First-principles data

crystal & case & method & remark & lower limit of log10 of the uptake-rate ratio Mo(110)/HfO2 at 150 °C & lower limit of log10 of the uptake-rate ratio Mo(110)/HfO2 at 250 °C & upper limit of log10(R_Mo(110)/R_HfO2) for uptake at 150 °C & upper limit of log10(R_Mo(110)/R_HfO2) for uptake at 250 °C \\
\hline
bare Mo(110) versus amorphous HfO2 with 6.7 OH per nm² & initial uptake of tetrakis(dimethylamido)hafnium after the inhibitor butylphosphonic acid (100 Pa; a layer with a one-molecule gap in each cell wherever it stays), precursor at 10 Pa & transition-state theory on rev-vdW-DF2//r2SCAN+rVV10 (no better than guessing on published processes) & this method missed its lab check on sticking probabilities; first steps on ideal surfaces, not a film's selectivity; one patch of a glass that a learned potential made; the limits are for a further step that takes 1 s or no time; this approach missed its lab check on selectivity; uptake on HfO2 may be too high; uptake on Mo(110) may be too low & -53.3 & -45.0 & -50.4 & -40.7 \\